First-principles data

the gas-phase reaction RuCp2 + HF → RuCpF + CpH
functional: r2SCAN-D4//PBE0-D3(BJ)
remark: not checked against measurements
298 K reaction enthalpy: 238.7 kJ/mol

the gas-phase reaction Cu(NMe2) → CuH + MeN=CH2
functional: ωB97M-V//PBE0-D3(BJ)
remark: not checked against measurements
298 K reaction enthalpy: 56.4 kJ/mol
ΔG_rxn at 298 K and 1 bar: 14 kJ/mol
ΔG_rxn at 500 K and 1 bar: -15 kJ/mol
ΔG_rxn at 700 K and 1 bar: -43 kJ/mol

the gas-phase protolysis AlCl3 + CH3CH(CH3)OH → Al(CH3CH(CH3)O)Cl2 + HCl
functional: ωB97M-V//ωB97X-D3(BJ)
ΔHr(T = 298 K): 11.3 kJ/mol
Gibbs free energy change for the reaction at 100 °C and 1 bar: 21.1 kJ/mol
Gibbs free energy change for the reaction at 200 °C and 1 bar: 24.5 kJ/mol
Gibbs free energy change for the reaction at 300 °C and 1 bar: 28.0 kJ/mol
Gibbs free energy change for the reaction at 400 °C and 1 bar: 31.5 kJ/mol

gas-phase reaction Al(C2H5)2(MeCp) → Al(MeCp) + CH3CH2CH2CH3
functional: CCSD(T)//PBE0-D3(BJ)
remark: not checked against measurements
ΔHr(T = 298 K): 14.4 kJ/mol

gas-phase reaction B(nPr)Cl2 → BHCl2 + propene
functional: r2SCAN-D4//PBE0-D3(BJ)
remark: not checked against measurements
298 K reaction enthalpy: 137.7 kJ/mol

the gas-phase reaction cyclo[CH(SiH3)CHCHCHCH] → Cp + SiH3
functional: optB88-vdW//PBE0-D3(BJ)
ΔHr(T = 298 K): 280.0 kJ/mol

gas-phase reaction Si(OMe)4 + H2S → Si(OMe)3(SH) + MeOH
functional: PBE0-D3(BJ)
remark: not checked against measurements
298 K reaction enthalpy: 47.1 kJ/mol
ΔS_rxn at 298 K and 1 bar: 25 J/(mol K)

gas-phase reaction InI3 + HF → InFI2 + HI
functional: r2SCAN-D4//PBE0-D3(BJ)
remark: not checked against measurements
298 K reaction enthalpy: 76.0 kJ/mol

gas-phase silylation Cu(iPr-amd) + Si2H6 → Cu(SiH3) + SiH3N(C(CH3)(NCH(CH3)2))(CH(CH3)2), iPr-amd: N,N'-diisopropylacetamidinate
functional: PW6B95-D3(BJ)//ωB97X-D3(BJ)
remark: not checked against measurements
ΔHr(T = 298 K): -54.5 kJ/mol

gas-phase reaction AsH3 → AsH + H2
functional: CCSD(T)//PBE0-D3(BJ)
remark: not checked against measurements
298 K reaction enthalpy: 162.2 kJ/mol

the gas-phase reaction Ta(nBu)Cl4 → TaHCl4 + C4H8, C4H8: 1-butene
functional: PBE0-D3(BJ)
remark: not checked against measurements
298 K reaction enthalpy: 125.3 kJ/mol
ΔS_rxn at 298 K and 1 bar: 173 J/(mol K)

gas-phase reaction Si2Cl6 + NH3 → Si(SiCl3)Cl2(NH2) + HCl
functional: r2SCAN-D4//PBE0-D3(BJ)
298 K reaction enthalpy: 21.9 kJ/mol

gas-phase reaction Ga(NEt2)3 + H2O → Ga(NEt2)2(OH) + HNEt2
functional: ωB97M(2)//PBE0-D3(BJ)
remark: not checked against measurements
298 K reaction enthalpy: -26.4 kJ/mol

gas-phase reaction W(OEt)6 + NH3 → W(NH2)(OEt)5 + EtOH
functional: ωB97M-V//PBE0-D3(BJ)
remark: not checked against measurements
298 K reaction enthalpy: 52.3 kJ/mol
ΔG_rxn at 298 K and 1 bar: 42 kJ/mol
ΔG_rxn at 500 K and 1 bar: 33 kJ/mol
ΔG_rxn at 700 K and 1 bar: 24 kJ/mol

MoCl4 + SiH3 → MoCl3 + SiH3Cl (abstraction, gas phase)
functional: PW6B95-D3(BJ)//ωB97X-D3(BJ)
remark: the same calculation in ωB97M-V missed its lab check on transition metals' reaction enthalpies
ΔHr(T = 298 K): -115.6 kJ/mol

gas-phase reaction Ni(dmap)2 → Ni(dmap) + dmap, dmap: 1-dimethylamino-2-propoxide
functional: rev-vdW-DF2//PBE0-D3(BJ)
remark: not checked against measurements; a ground state's spin is unsure
ΔHr(T = 298 K): 413.8 kJ/mol

homogeneous gas reaction in which VOCl3 and Al(CH3)3 swap ligands to yield VO(CH3)Cl2 and Al(CH3)2Cl
functional: CCSD(T)//ωB97X-D3(BJ)
remark: not checked against measurements
ΔHr(T = 298 K): -56.5 kJ/mol

gas-phase oxidative addition Cu(hfac) + H2 → CuH2(hfac), hfac: hexafluoroacetylacetonate
functional: PBE0-D3(BJ)//ωB97X-D3(BJ)
remark: the same calculation in ωB97M-V missed its lab check on transition metals' reaction enthalpies; a species has a lower, rearranged form; a species is a high-lying triplet, not what would really form
ΔHr(T = 298 K): 248.1 kJ/mol

gas-phase reaction ZrCl3(NHiPr) → ZrHCl3 + HN=CMe2
functional: r2SCAN-D4//PBE0-D3(BJ)
remark: not checked against measurements
298 K reaction enthalpy: 218.5 kJ/mol

gas-phase reaction HCl + Si(OH)3(Si(OH)3) → SiH(OH)3 + SiCl(OH)3, second reactant: a molecular model of an oxygen vacancy, which is an Si-Si bond; surface modeled: silica
functional: CCSD(T)//ωB97X-D3(BJ)
remark: not checked against measurements
ΔHr(T = 298 K): -122.1 kJ/mol

the gas-phase reaction AlH(CH3)Cl → AlHCl + CH3
functional: ωB97M-V//PBE0-D3(BJ)
remark: not checked against measurements
ΔHr(T = 298 K): 355.6 kJ/mol

gas-phase reaction Sc(OMe)3 + H2O → Sc(OH)(OMe)2 + MeOH
functional: PBE0-D3(BJ)
remark: not checked against measurements
298 K reaction enthalpy: 9.0 kJ/mol
ΔS_rxn at 298 K and 1 bar: 14 J/(mol K)

gas-phase abstraction Ru(C2H5)Cp(CO)2 + H → Ru(C2H4)Cp(CO)2 + H2
functional: ωB97M-V//ωB97X-D3(BJ)
remark: this method missed its lab check on transition metals' reaction enthalpies
ΔHr(T = 298 K): -48.3 kJ/mol
Gibbs free energy change for the reaction at 100 °C and 1 bar: -59.1 kJ/mol
Gibbs free energy change for the reaction at 200 °C and 1 bar: -62.3 kJ/mol
Gibbs free energy change for the reaction at 300 °C and 1 bar: -65.7 kJ/mol
Gibbs free energy change for the reaction at 400 °C and 1 bar: -69.2 kJ/mol

gas-phase protolysis Al(N(CH3)2)3 + CH3OH → Al(N(CH3)2)2(CH3O) + HN(CH3)2
functional: ωB97M-V//ωB97X-D3(BJ)
ΔHr(T = 298 K): -47.8 kJ/mol
Gibbs free energy change for the reaction at 100 °C and 1 bar: -58.2 kJ/mol
Gibbs free energy change for the reaction at 200 °C and 1 bar: -60.7 kJ/mol
Gibbs free energy change for the reaction at 300 °C and 1 bar: -63.1 kJ/mol
Gibbs free energy change for the reaction at 400 °C and 1 bar: -65.4 kJ/mol